Formula & Space group & System & Method & Result \\
\hline
VZrSe$_{4}$ & - & nanosheet & DFT (PBE) & electronic density of states near the Fermi level (within about 0.2 eV) 0.502 states/eV per atom; spin polarisation of the electronic states near the Fermi level 82.00 %; maximum local spin moment 1.233 Bohr magnetons \\
monoclinic Ni$_{3}$Sn$_{2}$Bi$_{2}$ & No. 8 & -1% uniaxial deformation along [100] & DFT (r2SCAN) & electronic density of states near the Fermi level (within about 0.2 eV) 0.474 states/eV per atom \\
NbWO5 & I4mm & - & DFT (r2SCAN) & electronic density of states near the Fermi level (within about 0.2 eV) 0.270 states/eV per atom \\
hexagonal HfMoN$_{2}$ & No. 187 & - & PW91 & electronic density of states near the Fermi level (within about 0.2 eV) 0.442 states/eV per atom; average electron speed at the Fermi level 4.507 10⁵ m/s \\